Simulation summary

| compound | symmetry | case | theory | result |
|---|---|---|---|---|
| nickel silicide Ni₂Si | Pnma, no. 62 | Sb substitutional on Si (SbSi) | r2SCAN | partial charge on antimony from Bader analysis 0.34 e; atomic magnetic moment of antimony 0 μB; V_rel 10.3 Å³; d_min(Sb-Ni) 2.43 Å; d_min(Sb-Si) 3.15 Å |
| OH-terminated α-cristobalite SiO₂(101) bearing 4.9 single Si–OH groups per square nanometer | - | Sb atom (in a molecule with no bond to the surface; bonded to 3 O) of intact adsorbed Sb(OEt)3, coverage 0.61 per nm² | r2SCAN on r2SCAN+rVV10 geometries | Bader atomic charge q(Sb) in the electronic ground state 1.92 e |